Q: What does GGA-PBE give for the CeAgCuGe2 (100) surface (I-4m2, tetragonal) (4.2 Å film)?
A: The work function φ is 3.84 eV.